DFT results

| Formula | Case | Functional | Remark | Electric quadrupole coupling constant C_Q of the O-17 nucleus [MHz] | Asymmetry parameter η of the electric field gradient tensor |
|---|---|---|---|---|---|
| amorphous InGaZnO4 | O atom (bonded to 1 In, 1 Ga and 1 Zn; to 1 In, 1 Ga and 2 Zn without the defect; 3.20 Å from the defect) at interstitial H (charge -1; as a hydroxyl; nearest metals Ga at 2.5 Å, Ga at 2.5 Å, Zn at 2.6 Å, Zn at 3.0 Å and In at 3.3 Å) | r2SCAN | such values missed their lab check; a learned potential made the glass; it may ionize in a larger cell; metals trap two of the electrons, and in HSE06 such forms are almost never as stable as charge +1; includes a lasting rearrangement of the glass | 4.82 | 0.48 |